Compound & System & Functional & Remark & d(Ru_mol···H_inh), shortest [Å] & z(Ru, precursor) − z(top heavy atom, undisturbed layer) [Å] & Total Bader charge of the adsorbed molecule [e] \\
\hline
pristine (100) surface of TiN & bis(cyclopentadienyl)ruthenium adsorbed on a full inhibitor layer of butanethiol (bound by BuSH → C4H9S* + ½ H2; 5.6 per nm²), 1.78 nm² supercell & r²SCAN+rVV10 & the reference layer relaxed to a lower form & 3.16 & 3.6 & 0.01 \\